Simulation summary

formula, symmetry, system, method, remark, result
"hydroxylated α-Al2O3(1-102), with 4.1 terminal OH and 4.1 bridging OH per nm²", -, "band of the O-H stretch of hydrogen-bonded OH bonded to three Al (the 2nd highest in wavenumber of 3 such; one mode per cell) at the reacting site after the step O-H* + SiMe3(NMe2) → O-SiMe3* + HNMe2, 1.2 nm² cell", r²SCAN+rVV10, such values missed their lab check in r2SCAN+rVV10; the product may have lower forms; rough for a hydrogen-bonded group, anharmonicity-corrected wavenumber (Morse model) 2608 cm⁻¹
amorphous InGaZnO4 slab bearing 6.9 OH per square nanometer of surface, -, "band of the Si-H stretch of SiH2 bonded to N and O (the lower in wavenumber of 2 such; one mode per cell) at the reacting site before the step O-H* + O-SiH2(NEt2)* → (O)2SiH2* + HNEt2 (earlier: SiH2(NEt2)2 binds at O-H and loses NEt2 as HNEt2), 1.2 nm² cell", GGA-PBEsol, "one small patch, and a learned potential made the glass", average length of the stretching bonds 1.513 Å
cubic nickel monoaluminide (NiAl), "Pm-3m, #221", "vacancy-mediated bismuth diffusion, on Al's site, paired with a vacancy of Al, rich limits set by the pure elements or spontaneous vacancies, ignoring other compounds", PBEsol on r²SCAN geometries, the same calculation in r2SCAN missed its lab check; an upper bound; diffusion in real samples may be far faster, diffusion activation energy at the equilibrium vacancy concentration under Ni-rich conditions 2.40 eV; diffusion activation energy at the equilibrium vacancy concentration under Al-rich conditions 3.52 eV
reaction Ir(EtCp)(chd)* → Ir(chd)* + (EtCp)* on Ir(211) precovered with 7.7 NH per nm², -, "1.82 nm² cell, chd: 1,3-cyclohexadiene", harmonic transition-state theory on r²SCAN+rVV10//rev-vdW-DF2, "the same calculation in rev-vdW-DF2 missed its lab check on clean surfaces' barriers; an adsorbate's ring lies on the surface, and has nearly left its metal; may be too fast, as any rise to the separated fragments isn't counted", lg(k_fwd/s⁻¹) at 200 °C 9.4; lg(k_fwd/s⁻¹) at 300 °C 10.2; lg(k_fwd/s⁻¹) at 400 °C 10.7
gaseous Ti(NMe2)3(O2CH), -, name: tris(dimethylamido)(formato)titanium, ωB97M-V//ωB97X-D3(BJ), -, Ti 3d character of the added electron's orbital in the geometry-optimised anion 91 %; root-mean-square (RMS) radius of the orbital occupied by the extra electron in the geometry-optimized anion 1.1 Å
an O vacancy near the interface of HfO2/SiO2 on Si0.75Ge0.25(001) strained to Si, -, "0.3 Å into the Si0.75Ge0.25 from interface 1, the upper (001) face of Si0.75Ge0.25 against SiO2, total charge 0, reaction: Si-Si + H2S → Si-SH + H-Si", r²SCAN+rVV10 + transition-state theory with a kT/h prefactor, "one path at one site in one model; an end point may not be fully relaxed; more than one step, with one saddle converged; not checked against measurements", base-10 logarithm of the zero-point-corrected forward rate in s⁻¹ at 125 °C -6.5; base-10 logarithm of the zero-point-corrected forward rate in s⁻¹ at 400 °C 1.7
β-gallia, "C2/m, #12", "aluminum-zinc pair (AlGa–ZnGa), charge +1, spin 1, on the Ga site with 4 O at a mean 1.84 Å and the Ga site with 6 O at a mean 2.00 Å, about C1 symmetry, nucleus: O with 3 Ga at 1.87 to 2.03 Å, 3.91 Å from the atom with the most spin", r²SCAN on HSE06 geometries, in a test radical the isotropic part was over 25% off the all-electron value, isotropic hyperfine parameter a for ¹⁷O -31.6 MHz; A_dip(¹⁷O) (A∥ = A_iso + 2A_dip) -21.9 MHz
cubic indium sesquioxide, -, "osmium-for-indium substitution (OsIn), on the In site with 6 O neighbours at a mean 2.19 Å, net spin 2 μB at charge +3 and 3 μB at charge +2, in a metastable form at charge +2", DD-r²SCAN, "from an extrapolated curve; such barriers missed their lab check, and real ones can be far lower", "height of the crossing point above the initial-state minimum in the configuration coordinate diagram, electron capture at q = +3 0.22 eV"
unsupported 6-cation-layer (011) slab cleaved from ferroelectric o-Hf0.5Zr0.5O2 (Pca21), -, "polar axis c, Hf and Zr in alternate planes, with 3 H2O taken up on each face and 1 × (H⁺ taken off on the positive face and H⁺ added on the negative face) per 37 Å² cell", r²SCAN on r²SCAN+rVV10 geometries, not checked against measurements; the bare film is only metastable, cumulative H2O adsorption energy per cell on the initially bare film (negative if energetically favoured) -9.449 eV
F diffusion along the coincidence interface of Rh(111) with β-Si3N4(0001), -, "matched at 25:3 surface cells, rotated by 30°, Si3N4 strained by 2% and 2%", r²SCAN, this method missed its lab check; an idealized interface, diffusion barrier of the F_RhV_Rh pair along [-101] 2.91 eV; diffusion barrier of the F_RhV_Rh pair along [1-21] 2.91 eV
clean (110) surface of In0.5Ga0.5As, -, "C atom (bonded to H and 2 O) of intact adsorbed HCOOH, coverage 0.69 per nm²", r²SCAN ΔSCF on r²SCAN+rVV10 geometries, "not checked against measurements; the alloy is an ordered stand-in; less sure, as electrons probably drifted into a level that the hole pulls down", C 1s core-level shift relative to C bonded to H and 2 O in gas-phase HCOOH -2.43 eV; CLS_FS of C 1s with respect to C bonded to H and 2 O in gaseous HCOOH -3.90 eV
single-silanol-terminated (101) surface of α-cristobalite SiO2 with a hydroxyl density of 4.9 nm⁻², -, "etch step (*NH)SiF2(CH3) + H2O(g) → *NH2 + SiF2(CH3)(OH)(g) (H2O breaking the last Si-N back bond), 1.63 nm² cell", RPBE//r²SCAN+rVV10, r2SCAN+rVV10 missed its lab check on barriers, "activation barrier relative to the adsorbed reactants 1.32 eV; barrier height relative to the separated reactants 1.03 eV; Ea,rev (from adsorbed products) 1.41 eV"